N2H4 on a TiN(111) slab whose next N layer is fully exchanged for O, molecularly adsorbed at 1.08 per nm² by r2SCAN+rVV10 (remark: an idealized termination) -> E_def(surface) 0.64 eV, energy cost of distorting the adsorbate from its free geometry to its adsorbed geometry 0.15 eV, interaction term of the adsorption energy, with adsorbate and surface in their deformed geometries -1.78 eV, nonlocal vdW term of the adsorption energy -0.21 eV, zero-point energy change upon adsorption (ΔZPE) 0.11 eV, harmonic wavenumber of the highest-frequency adsorbate mode 3524 cm^-1
atomic O adsorbed on amorphous Si3N4 with 4.3 NH2 and 4.3 NH per nm², adsorbate density 0.86 nm^-2 by r2SCAN+rVV10 (remark: one small patch, and a learned potential made the glass; the surface is metastable, as it has a lower form; a bond of the surface opens) -> E_def(surface) 2.57 eV, interaction term of the adsorption energy, with adsorbate and surface in their deformed geometries -6.05 eV, nonlocal vdW term of the adsorption energy -0.07 eV, zero-point energy change upon adsorption (ΔZPE) 0.10 eV, harmonic wavenumber of the highest-frequency adsorbate mode 929 cm^-1
Cl2 adsorbed on chlorinated monoclinic HfO2(-111), with 2.3 terminal Cl and 6.9 bridging Cl per nm², coverage 0.76 per nm², intact by r2SCAN+rVV10 -> E_def(surface) 0.02 eV, energy cost of distorting the adsorbate from its free geometry to its adsorbed geometry 0.01 eV, interaction term of the adsorption energy, with adsorbate and surface in their deformed geometries -0.35 eV, nonlocal vdW term of the adsorption energy -0.17 eV, zero-point energy change upon adsorption (ΔZPE) 0.02 eV, harmonic wavenumber of the highest-frequency adsorbate mode 499 cm^-1
TiCl4 adsorbed on a free monolayer of WS2, coverage 0.72 per nm², intact by r2SCAN+rVV10 -> E_def(surface) 0.00 eV, energy cost of distorting the adsorbate from its free geometry to its adsorbed geometry 0.00 eV, interaction term of the adsorption energy, with adsorbate and surface in their deformed geometries -0.41 eV, nonlocal vdW term of the adsorption energy -0.32 eV, zero-point energy change upon adsorption (ΔZPE) 0.01 eV, harmonic wavenumber of the highest-frequency adsorbate mode 501 cm^-1
benzaldehyde adsorbed on α-cristobalite SiO2(101) with 4.9 single silanols per nm², molecularly adsorbed at 0.61 per nm² by r2SCAN+rVV10 -> E_def(surface) 0.30 eV, energy cost of distorting the adsorbate from its free geometry to its adsorbed geometry 0.03 eV, interaction term of the adsorption energy, with adsorbate and surface in their deformed geometries -1.23 eV, nonlocal vdW term of the adsorption energy -0.32 eV
pyridine adsorbed on AlN(0001), with NH2 on three in four of the top Al atoms and NH3 on the rest, molecularly adsorbed at 1.00 per nm² by r2SCAN+rVV10 (remark: the slab has an unscreened polarization field) -> E_def(surface) 0.01 eV, energy cost of distorting the adsorbate from its free geometry to its adsorbed geometry 0.00 eV, interaction term of the adsorption energy, with adsorbate and surface in their deformed geometries -0.53 eV, nonlocal vdW term of the adsorption energy -0.30 eV
SiCl4 adsorbed on bare rutile GeO2(110), coverage 0.93 per nm², intact by r2SCAN+rVV10 (remark: at best metastable, as a reacted form is lower in r2SCAN+rVV10) -> E_def(surface) 0.03 eV, energy cost of distorting the adsorbate from its free geometry to its adsorbed geometry 0.02 eV, interaction term of the adsorption energy, with adsorbate and surface in their deformed geometries -0.77 eV, nonlocal vdW term of the adsorption energy -0.43 eV, zero-point energy change upon adsorption (ΔZPE) 0.02 eV, harmonic wavenumber of the highest-frequency adsorbate mode 637 cm^-1
N2 adsorbed on Si0.5Ge0.5(100)-(2×1), with one H on each dimer atom, coverage 0.82 per nm², intact by r2SCAN+rVV10 (remark: one random arrangement of the alloy) -> E_def(surface) 0.00 eV, energy cost of distorting the adsorbate from its free geometry to its adsorbed geometry 0.00 eV, interaction term of the adsorption energy, with adsorbate and surface in their deformed geometries -0.12 eV, nonlocal vdW term of the adsorption energy -0.09 eV, zero-point energy change upon adsorption (ΔZPE) 0.02 eV, harmonic wavenumber of the highest-frequency adsorbate mode 2421 cm^-1
CF4/(2×2)-O/Ir(111) with a quarter monolayer of fcc-site O, molecularly adsorbed at 0.98 per nm² by r2SCAN+rVV10 -> E_def(surface) 0.00 eV, energy cost of distorting the adsorbate from its free geometry to its adsorbed geometry 0.00 eV, interaction term of the adsorption energy, with adsorbate and surface in their deformed geometries -0.30 eV, nonlocal vdW term of the adsorption energy -0.23 eV, zero-point energy change upon adsorption (ΔZPE) 0.01 eV, harmonic wavenumber of the highest-frequency adsorbate mode 1248 cm^-1
B2H6 adsorbed on bare RuAl(110), coverage 1.00 per nm², intact by r2SCAN+rVV10 (remark: at best metastable, as a reacted form is lower in r2SCAN+rVV10) -> E_def(surface) 0.26 eV, energy cost of distorting the adsorbate from its free geometry to its adsorbed geometry 0.10 eV, interaction term of the adsorption energy, with adsorbate and surface in their deformed geometries -1.05 eV, nonlocal vdW term of the adsorption energy -0.22 eV
PhSH adsorbed on amorphous Al2O3 with 7.2 OH per nm², coverage 0.90 per nm², intact by r2SCAN+rVV10 (remark: one small patch, and a learned potential made the glass; the surface is metastable, as it has a lower form) -> E_def(surface) 0.17 eV, energy cost of distorting the adsorbate from its free geometry to its adsorbed geometry 0.02 eV, interaction term of the adsorption energy, with adsorbate and surface in their deformed geometries -1.25 eV, nonlocal vdW term of the adsorption energy -0.43 eV
atomic Cl/Cu(100), clean surface, adsorbate density 0.99 nm^-2 by r2SCAN+rVV10 -> E_def(surface) 0.07 eV, interaction term of the adsorption energy, with adsorbate and surface in their deformed geometries -3.93 eV, nonlocal vdW term of the adsorption energy -0.17 eV, zero-point energy change upon adsorption (ΔZPE) 0.02 eV, harmonic wavenumber of the highest-frequency adsorbate mode 236 cm^-1
BCl3 adsorbed on CH3-terminated Si(111), with one CH3 on each top Si atom, molecularly adsorbed at 0.87 per nm² by r2SCAN+rVV10 -> E_def(surface) 0.00 eV, energy cost of distorting the adsorbate from its free geometry to its adsorbed geometry 0.00 eV, interaction term of the adsorption energy, with adsorbate and surface in their deformed geometries -0.30 eV, nonlocal vdW term of the adsorption energy -0.20 eV, zero-point energy change upon adsorption (ΔZPE) 0.01 eV, harmonic wavenumber of the highest-frequency adsorbate mode 944 cm^-1
SiMe3(NMe2) adsorbed on bare GaN(10-10), molecularly adsorbed at 1.01 per nm² by r2SCAN+rVV10 (remark: at best metastable, as a reacted form is lower in r2SCAN+rVV10) -> E_def(surface) 0.32 eV, energy cost of distorting the adsorbate from its free geometry to its adsorbed geometry 0.39 eV, interaction term of the adsorption energy, with adsorbate and surface in their deformed geometries -2.44 eV, nonlocal vdW term of the adsorption energy -0.58 eV
CH3F adsorbed on bare Ge(100), with buckled dimers (p(2×2)), coverage 0.78 per nm², intact by r2SCAN+rVV10 -> E_def(surface) 0.02 eV, energy cost of distorting the adsorbate from its free geometry to its adsorbed geometry 0.02 eV, interaction term of the adsorption energy, with adsorbate and surface in their deformed geometries -0.47 eV, nonlocal vdW term of the adsorption energy -0.16 eV, zero-point energy change upon adsorption (ΔZPE) 0.03 eV, harmonic wavenumber of the highest-frequency adsorbate mode 3165 cm^-1
BF3(ads) on a-InGaZnO4, OH site density 6.9 /nm², molecularly adsorbed at 0.86 per nm² by r2SCAN+rVV10 (remark: partly dissociated, with a bond stretched by over 18%; one small patch, and a learned potential made the glass; the surface is metastable, as it has a lower form; a bond of the surface opens) -> E_def(surface) 1.75 eV, energy cost of distorting the adsorbate from its free geometry to its adsorbed geometry 2.96 eV, interaction term of the adsorption energy, with adsorbate and surface in their deformed geometries -6.61 eV, nonlocal vdW term of the adsorption energy -0.24 eV, zero-point energy change upon adsorption (ΔZPE) 0.03 eV, harmonic wavenumber of the highest-frequency adsorbate mode 1206 cm^-1